Computed values

With PBE, we obtain for La<sub>7</sub>RuPdTe<sub>2</sub> (Cm) (remark: doubtful: the average over energy may be far from the value at the Fermi level itself, and can even change the other way) a density of states within about 0.4 eV of the Fermi level of 0.937 states/eV per atom.